niobium vanadium nitride (NbVN2) (Pmm2, no. 25) by DFT-PBEsol (remark: without LO-TO splitting) -> maximum zone-center phonon frequency (no LO-TO splitting) 632 cm⁻¹
intermetallic YLu2Ag3 (P4/mmm, no. 123) by DFT-r2SCAN -> atomic volume 23 A^3/atom
magnesium silver gallium selenide (MgAgGaSe3) (Cm, no. 8) by PET-OMat-S+D3(BJ) (machine-learned potential) -> compression modulus 53 GPa
ruthenium nickel germanide (Ru3NiGe4) (Pm, no. 6) by MACE-MPA-0 (machine-learned potential) -> isotropic shear modulus μ (Hill approximation) 75.78 GPa, isotropic Young's modulus in the Voigt–Reuss–Hill (VRH) scheme 194.6 GPa, Poisson's ratio (Hill) 0.284, polycrystalline longitudinal elastic wave velocity v_l 5.233 km s⁻¹, isotropic aggregate V_S 2.875 km s⁻¹, Debye temperature derived from elastic moduli 388.9 K
ordered Mg0.4Cd0.4Zn0.2S (R3m, no. 160) by SCAN+rVV10 (remark: doubtful) -> orientationally averaged effective hole mass (harmonic average) 0.838 m0
Zn4GeSTe4 (I4mm, no. 107) by DFT-PBEsol -> electronic density of states near the Fermi level (within about 0.2 eV) 0.320 states/eV per atom
potassium magnesium cobalt hydride (K2MgCoH6) (P-3m1, no. 164), P = 2.5 GPa by DFT-r2SCAN -> atomic volume 13 A^3/atom
intermetallic Mn3Ir (P6_3/mmc, no. 194) by DFT-PBEsol -> calculated bandgap 0.0 eV [expt.: Mn3Ir (L12 (AuCu3 type), Pm-3m): band gap = 0 eV (metallic, no gap)]
ordered Mg1.5Zn0.25Cd0.25IrSi (Cm, no. 8) by DFT-PBEsol -> formation energy from the elements -0.6 eV/atom
barium lutetium oxide (Ba3Lu2O6) (I4/mmm, no. 139) by DFT-PBEsol -> calculated min. direct gap 2.541 eV
zinc nitride (ZnN6) (C2, no. 5), -3% (001) biaxial strain by DFT-HSE06 -> lattice constant a 10.83 angstrom, length of lattice vector b 5.577 angstrom, c 7.477 angstrom, density 2.469 g/cm³, mean NN distance 1.279 angstrom, minimum first-shell distance around N 1.133 angstrom
cesium calcium manganese telluride (Cs2CaMn2Te4) (C2/m, no. 12) by DFT-r2SCAN (remark: not the ground state; doubtful) -> electron band mass 4.17 m0
rubidium chromium telluride (Rb3CrTe4) (I-43m, no. 217), ε_biax = -1.5% in the (001) plane, all other strains zero by DFT-r2SCAN -> mean NN distance 2.904 angstrom, minimum first-shell distance around Cr 2.525 angstrom, longest center-to-vertex distance in the Cr coordination polyhedron 2.525 angstrom
potassium calcium bromide (K2CaBr4) (I4/mmm, no. 139) by PET-OMat-S (machine-learned potential) (remark: without LO-TO splitting) -> maximum zone-center phonon frequency (no LO-TO splitting) 213 cm⁻¹
AgAu3Bi4O8 (R-3m) by r2SCAN+D3(BJ) -> electron band mass 0.44 m0
Lu3O4At (P4/mmm, no. 123) by DFT-r2SCAN -> atomic volume 18 A^3/atom